Simulation summary

Compound & System & Theory & Remark & Initial-state Bader charge of N (no core hole) [e] & Bader atomic charge q(N) in the core-hole final state, hole charge counted [e] \\
\hline
amorphous Si$_{3}$N$_{4}$ with NH$_{2}$ and NH surface densities of 4.3 and 4.3 nm⁻², respectively & surface N atom (bonded to 2 H and Si, and to Si of the adsorbate; 0.8 Å below the adsorbate-free surface's top heavy atom) beside intact adsorbed SiHCl3, coverage 0.86 × 10¹⁴ cm⁻² & r2SCAN on r2SCAN+rVV10 geometries & one small patch, and a learned potential made the glass; the surface is metastable, as it has a lower form & -1.65 & -1.51 \\